Computed values

formula, symmetry, case, theory, remark, result
TaNbRu2Co2, Imm2, -, r²SCAN, -, density of states within about 0.2 eV of the Fermi level 1.299 states/eV per atom
rhombohedral Hf2Ni3Y2, R-3m, constrained to the Y2Hf2Ir3 lattice, GGA-PBEsol, -, density of states within about 0.2 eV of the Fermi level 0.809 states/eV per atom
tetragonal Co4Fe4MnNi, P4mm, uniaxially strained by +3% along [110], vdW-DF2, -, density of states within about 0.2 eV of the Fermi level 1.186 states/eV per atom; spin polarisation near the Fermi level -14.74 %; largest spin moment on one atom 2.493 μB
rhombohedral C5Nb2Ta2V, R3m, -, r²SCAN, -, density of states within about 0.2 eV of the Fermi level 0.376 states/eV per atom
monoclinic Pd3Si4, C2/m, +1% (100) biaxial strain, r²SCAN, -, "density of states within about 0.2 eV of the Fermi level 0.320 states/eV per atom; energy relative to the unstrained cell 2.370 meV/atom; mean in-plane stress, positive in tension 2.376 GPa"
W2GaC, P63/mmc, -, GGA-PBEsol, -, density of states within about 0.2 eV of the Fermi level 0.527 states/eV per atom; shear modulus (Hill average) 101.2 GPa; Young's modulus (Hill average) 263.5 GPa; elastic constant C11 323.9 GPa; elastic constant C12 114.3 GPa; elastic constant C13 206.6 GPa
CoPdSi, P63/mmc, -, WC, -, density of states within about 0.2 eV of the Fermi level 0.608 states/eV per atom
rhombohedral Co4Si3Zn, R3, -0.8% (0001) biaxial strain, r²SCAN, -, "density of states within about 0.2 eV of the Fermi level 0.235 states/eV per atom; spin polarisation near the Fermi level -26.60 %; largest spin moment on one atom 0.675 μB; energy relative to the unstrained cell 1.942 meV/atom; mean in-plane stress, positive in tension -3.519 GPa"
AuCu8, I4/mmm, -, GGA-PBEsol, -, density of states within about 0.2 eV of the Fermi level 0.296 states/eV per atom; shear modulus (Hill average) 55.47 GPa; Young's modulus (Hill average) 150.0 GPa; elastic constant C11 266.3 GPa; elastic constant C12 95.96 GPa; elastic constant C13 148.0 GPa
rhombohedral MoN2Zr, R-3m, -, r²SCAN, -, density of states within about 0.2 eV of the Fermi level 0.501 states/eV per atom; mean Fermi velocity 4.893 10⁵ m/s
tetragonal In4NiPd, P4/mmm, -, WC, -, density of states within about 0.2 eV of the Fermi level 0.448 states/eV per atom
tetragonal CCrFe2Sn, P4/mmm, -, MGGAC, -, density of states within about 0.2 eV of the Fermi level 0.697 states/eV per atom; spin polarisation near the Fermi level -44.76 %; largest spin moment on one atom 2.143 μB
orthorhombic NiRh5, Cmmm, -, r2SCAN+rVV10, -, density of states within about 0.2 eV of the Fermi level 1.629 states/eV per atom
NiAu6In2, C2/m, -, OFR2, -, density of states within about 0.2 eV of the Fermi level 0.361 states/eV per atom
monoclinic C3Cr2Mo2, C2/m, -, OFR2, -, density of states within about 0.2 eV of the Fermi level 0.682 states/eV per atom
tetragonal Cu2PtSc2, I4/mmm, -, rMS-RPBEl, -, density of states within about 0.2 eV of the Fermi level 0.369 states/eV per atom
Pt3Ni3GeSi2, I-4m2, at 8 GPa, MS0, -, density of states within about 0.2 eV of the Fermi level 0.303 states/eV per atom
CaCoSb2, P4/nmm, at 6 GPa, r²SCAN, -, density of states within about 0.2 eV of the Fermi level 0.505 states/eV per atom; spin polarisation near the Fermi level -2.38 %; largest spin moment on one atom 0.872 μB; orbital moment of the most magnetic element 0.043 μB
tetragonal AuFe2Y3, P4/mmm, -, HSEsol, -, density of states within about 0.2 eV of the Fermi level 0.544 states/eV per atom; spin polarisation near the Fermi level -7.12 %; largest spin moment on one atom 3.476 μB
cubic GeIr3, Pm-3m, constrained to the Ni3Ge lattice, MS-B86bl, -, density of states within about 0.2 eV of the Fermi level 0.717 states/eV per atom; mean Fermi velocity 3.698 10⁵ m/s
hexagonal Bi2Nb6Ni, P-62m, -, LDA, -, density of states within about 0.2 eV of the Fermi level 0.912 states/eV per atom
monoclinic AgNi3SbSn2, Cm, P = 4 GPa, GGA-PBEsol, -, density of states within about 0.2 eV of the Fermi level 0.442 states/eV per atom
rhombohedral Nb3Ta2Ti2, R-3m, -, AM05, -, density of states within about 0.2 eV of the Fermi level 1.701 states/eV per atom
monoclinic Cu2O4Sn, C2/m, constrained to the Cd2SnO4 lattice, OFR2, -, density of states within about 0.2 eV of the Fermi level 0.901 states/eV per atom
tetragonal AgCuTa, P4/nmm, "ε = -1.5% along [100], all other strain components zero", GGA-PBEsol, -, "density of states within about 0.2 eV of the Fermi level 0.414 states/eV per atom; energy relative to the unstrained cell 3.337 meV/atom; uniaxial stress, positive in tension -4.490 GPa"
CdGa7, Fm-3m, -, LDA, -, density of states within about 0.2 eV of the Fermi level 0.298 states/eV per atom
Mn3PdNi4, Pmm2, -, r²SCAN, not the ground state, density of states within about 0.2 eV of the Fermi level 0.655 states/eV per atom; spin polarisation near the Fermi level -54.56 %; largest spin moment on one atom 4.022 μB
orthorhombic BPd2, Pnnm, uniaxially strained by -2.4% along [010], AM05, -, density of states within about 0.2 eV of the Fermi level 0.281 states/eV per atom
SiC, P21/m, at 2.5 GPa, TM, -, density of states within about 0.2 eV of the Fermi level 0.145 states/eV per atom
rhombohedral C4NV4W, R-3m, -, r²SCAN, -, density of states within about 0.2 eV of the Fermi level 0.501 states/eV per atom; shear modulus (Hill average) 204.4 GPa; Young's modulus (Hill average) 508.0 GPa; elastic constant C11 615.0 GPa; elastic constant C12 169.2 GPa; elastic constant C13 202.9 GPa
tetragonal Al2Ir2MnNiZr2, P-4m2, -, BLYP, -, density of states within about 0.2 eV of the Fermi level 0.513 states/eV per atom
trigonal CGe6Si, P3m1, -2.4% (0001) biaxial strain, GFN1-xTB (tight binding), -, "density of states within about 0.2 eV of the Fermi level 0.133 states/eV per atom; energy relative to the unstrained cell 12.99 meV/atom; mean in-plane stress, positive in tension -4.097 GPa"